Computed values

* Y2GaSn [P21/m]: r2SCAN meta-GGA average volume per atom 26 A^3/atom
* SrAu2SnSe4 [I222]: r2SCAN meta-GGA conduction-band density of states effective mass 0.81 m0, hole density-of-states effective mass 0.87 m0, closest approach in energy of the next band to the lowest conduction band in the vicinity of the CBM 1.21 eV, effective electron mass mn* in the direction of lowest mass 0.39 m0, maximum directional electron effective mass 0.89 m0, energy of the lowest opposite-spin conduction state above the conduction band minimum 0.00 eV